DFT results

formula	space group	method	average volume per atom [Å^3/atom]
triclinic Cu2FP	P-1	r2SCAN+rVV10	12.9